Calculated properties

When a surface Al atom (bonded to 3 O, and to N of the adsorbate; 0.5 Å above the adsorbate-free surface's top heavy atom) beside intact adsorbed SiH2(NHtBu)2 on bare (0001) surface of α-Al$_2$O$_3$ (adsorbed at an areal density of 0.73/nm²) is calculated with r²SCAN ΔSCF on r²SCAN+rVV10 geometries (remark: its lab check passed, but had no case like this; partly dissociated, with a bond stretched by over 18%; its calibration, in a metal, may not carry over; a bond of the surface opens), the core-level Al 2p3/2 binding energy (from the vacuum level of the adsorbate-free surface, calibrated to one measured line) is 78.40 eV.